- SrI4 (P-1): HSE06 hybrid DFT HSE06 BTE lattice thermal conductivity κ_L in the best-conducting direction at 300 K 0.51 W/m·K
- ScCo2Sn2 (Pmmn), (001) surface: r2SCAN meta-GGA E_surf 1.18 J/m^2
- NbV₂C (Cmcm): r2SCAN meta-GGA net magnetic moment μ 0.00 μB/atom
- β-Al₂TiO₅: r²SCANh net magnetic moment μ 0.00 μB/atom
- CaIn₁₀O₁₆ (R3m): r2SCAN meta-GGA shear modulus G 37 GPa, elastic modulus 101 GPa
- CuV2O6 (P-1): r²SCAN+U (remark: the magnetic order is undecided) net magnetic moment μ 0.00 μB/atom
- Zn8TeSe7 (F-43m): AMSET without the carriers' screening of phonons (r²SCAN's bands fitted to HSE06's, with spin-orbit coupling) POP share of the total electron scattering rate at 600 K (pure crystal) 97 %, AMSET n-type PF_best/PF_worst at 600 K and the optimal doping for the best axis 1.0, (S²σ)_max along the best-performing axis (n-type, T = 600 K, AMSET) 4.4 μW/(cm K²), electrical conductivity at an electron concentration of 10¹⁹ cm⁻³ and 600 K (AMSET) 184 S/cm, AMSET-calculated mobility at 600 K for an electron concentration of 10¹⁹ cm⁻³ 115 cm2/V·s
- Hf₃SiO₈ (C2), (013) slab: r2SCAN meta-GGA E_surf 1.63 J/m^2
- ordered Mg₀.₈Zn₀.₂O (I4/m): r²SCAN+rVV10 bulk modulus B_0 175 GPa
- Mg₂MnWO₆ (R3): r²SCAN+U calculated Kane energy E_P of the lowest direct interband transition 0.07 eV, calculated offset of the absorption edge above E_g 0.07 eV, birefringence at a wavelength of 589 nm 0.081, optical constant n at 589 nm 2.29
- sapphire (Al₂O₃): harmonic phonons in HSE06 (as a correction to r²SCAN's) one-dimensional root-mean-square displacement of oxygen at 298 K (HSE06) 0.057 Å, HSE06 oxygen phonon band center 545 cm-1
- SrZnSbF (P4/nmm): r2SCAN meta-GGA mass density 5.58 g cm⁻³, ΔE vs. competing phases -9 meV atom⁻¹, cohesive energy 3.65 eV per atom
- In₃SbTe₂ (P3̄m1): r²SCAN+rVV10 bulk modulus B_0 53 GPa
- Cu2Ga2TeSe3 (C2): derived from AMSET without the carriers' screening of phonons (r²SCAN's bands fitted to HSE06's, with spin-orbit coupling), and from the phonons' Boltzmann equation (r²SCAN) p-type zT_max at 600 K with κ_lat extrapolated from 300 K 0.315
- SmPdGe (Pnma), (101) surface: r2SCAN meta-GGA E_surf 1.03 J/m^2
- Ba2Pd2Sn (Immm), (011) surface: r²SCAN+rVV10 workfunction 2.27 eV